{"compound": "InGaZnO4 (R3m) with Y on 25% of the In sites (3.1×10²¹ cm⁻³)", "system": "crystal with Ga and Zn in separate layers, periodic array of neutral dopants, at the undoped r2SCAN lattice, no spin-orbit coupling", "method": "r2SCAN", "remark": "not checked against measurements", "shift of the valence band maximum on doping, referenced to the host atomic cores [eV]": -0.023, "unfolded spectral weight of the valence band maximum [%]": 99, "Y contribution to the valence band maximum [%]": 0.2, "EC(doped) − EC(undoped) with the host cores aligned [eV]": 0.296, "retained spectral weight at the conduction band minimum (CBM) [%]": 90, "fraction of the conduction band edge state on yttrium [%]": 1.8}
{"compound": "Ge (Fd-3m) with Tl on 1.56% of the Ge sites (6.8×10²⁰ cm⁻³)", "system": "periodic array of neutral dopants, at the undoped r2SCAN lattice, no spin-orbit coupling, conduction band edge taken at L", "method": "LAK on r²SCAN geometries", "remark": "not checked against measurements", "shift of the valence band maximum on doping, referenced to the host atomic cores [eV]": 0.180, "unfolded spectral weight of the valence band maximum [%]": 89, "Tl contribution to the valence band maximum [%]": 5.0, "EC(doped) − EC(undoped) with the host cores aligned [eV]": 0.048, "retained spectral weight at the conduction band minimum (CBM) [%]": 96, "fraction of the conduction band edge state on thallium [%]": 0.5}
{"compound": "P-doped Ge (Fd-3m, 8.1×10²⁰ cm⁻³, 1.85 at.% substitutional P)", "system": "periodic dopants in the neutral charge state, undoped r2SCAN lattice vectors, spin-orbit effects omitted, bottom of the conduction band taken at L", "method": "r2SCAN", "remark": "not checked against measurements", "shift of the valence band maximum on doping, referenced to the host atomic cores [eV]": -0.071, "unfolded spectral weight of the valence band maximum [%]": 98, "P contribution to the valence band maximum [%]": 1.3, "EC(doped) − EC(undoped) with the host cores aligned [eV]": -0.138, "retained spectral weight at the conduction band minimum (CBM) [%]": 90, "fraction of the conduction band edge state on phosphorus [%]": 5.8}
{"compound": "F-43m 3C-SiC with Bi impurities filling 3.7% of the Si sites (N_Bi = 1.8×10²¹ cm⁻³)", "system": "periodic neutral impurities, r2SCAN lattice of the undoped host, spin-orbit coupling neglected", "method": "LAK on r²SCAN geometries", "remark": "not checked against measurements", "shift of the valence band maximum on doping, referenced to the host atomic cores [eV]": -0.047, "unfolded spectral weight of the valence band maximum [%]": 95, "Bi contribution to the valence band maximum [%]": 2.9, "EC(doped) − EC(undoped) with the host cores aligned [eV]": -0.103, "retained spectral weight at the conduction band minimum (CBM) [%]": 97, "fraction of the conduction band edge state on bismuth [%]": 6.0}